Formula & Space group & System & Method & Remark & Result \\
\hline
hydroxylated monoclinic-phase HfO2 (-111), OH site density 2.3 per nm² terminal plus 2.3 per nm² bridging & - & reaction O-Hf(NMe2)3* → O-HfH(NMe2)2* + MeN=CH2 (β-hydride elimination; following O-H* + Hf(NMe2)4 → O-Hf(NMe2)3* + HNMe2; the grafted Hf is bonded to two O of the surface), 1.31 nm² cell & r2SCAN+rVV10 & - & zero-point correction to the reaction energy (to the separated products) -0.22 eV \\
beta-trisilicon tetranitride & P63/m & O_N–C_Si pair, charge +1, Cs symmetry & DFT (r2SCAN) & - & mean distance from C to 3 N neighbours (for the defect's C) 1.395 Å; mean distance from O to 2 Si neighbours (for the defect's O) 1.644 Å; net spin moment 0 μB \\
gas-phase dissociative ionization e⁻ + AlF3(thf) → AlF3 + THF⁺ + 2 e⁻ & - & thf: tetrahydrofuran & B2GP-PLYP-D3(BJ)//ωB97X-D3(BJ) & not checked against measurements & thermochemical threshold energy at 0 K 11.02 eV \\
native oxide of tungsten, modeled as amorphous WO3 with 4.1 OH per nm² & - & reaction O-H* + Ru(tmm)(CO)3 → O-Ru(CO)3(tmm·H)* (Ru(tmm)(CO)3 = tricarbonyl(trimethylenemethane)ruthenium) at a full inhibitor layer of butylphosphonic acid (bound by BuPO3H2 + OH* → PC4H10O3* + H2O; 1.4 per nm²), less one molecule per cell,, 1.46 nm² cell, gas at 10 Pa & transition-state theory on optB88-vdW//r2SCAN+rVV10 & not checked against measurements; from a constrained structure, not a true saddle; one patch of a glass that a learned potential made; with estimated vibrations & Arrhenius activation energy of the reaction from the adsorbed state (250 °C) 0.56 eV; log10 of the rate constant of the reaction from the adsorbed state in s⁻¹ (250 °C) 7.6; log10 of the reverse rate constant in s⁻¹ (250 °C) 2.1; log10 of the forward rate per site in s⁻¹, ignoring the reverse reaction (250 °C) 1.9 \\
gas-phase reaction SiH2Br2 → SiHBr + HBr & - & - & PBE0-D3(BJ) & - & reaction enthalpy at 298 K 277.0 kJ/mol; reaction entropy at 298 K and 1 bar 152 J/(mol K) \\
bcc Mo(110)/F/bcc Mo(110) junction with 7.1 F atoms per nm² & - & listed from the bottom up, close-packed rows parallel & r2SCAN + Landauer transport & this method missed its lab check on sharp joins of pure metals; an idealized interface & specific resistance 0.757 fΩ m²; mean electron reflection probability 46.7 %; Landauer conductance per area 0.6172 ×10¹⁵ S/m² \\
L12 Al3Sc & Pm-3m & Pd on Al's site & DFT (r2SCAN) & not checked against measurements & relaxation volume -1.2 Å³; slope of the formation energy with tensile biaxial strain in the (001) plane (minimum over orientations) -11 meV/%; slope of the formation energy with tensile biaxial strain in the (001) plane (maximum over orientations) 22 meV/%; slope of the formation energy with tensile strain under uniaxial stress along [100] (minimum over orientations) -5 meV/%; slope of the formation energy with tensile strain under uniaxial stress along [100] (maximum over orientations) 23 meV/% \\
crystalline InAs (F-43m) containing 6.25 Be_In impurities per hundred In sites (1.1×10²¹ cm⁻³) & - & periodic array of neutral dopants, at the undoped r2SCAN+rVV10 lattice, no spin-orbit coupling & DFT (r2SCAN) & not checked against measurements & dopant scattering potential for holes (rms matrix element times cell volume, between states 0.73 Å⁻¹ apart and 0.26 eV from the band edge) 10 eV Å³ \\